Simulation summary

r2SCAN predicts that Co$_4$Ni$_4$Ir in I4/mmm has a reflectance (λ = 450 nm) of 64 %, a reflectance (λ = 550 nm) of 65 %, a reflectance (λ = 633 nm) of 68 % and a reflectance (λ = 650 nm) of 69 %.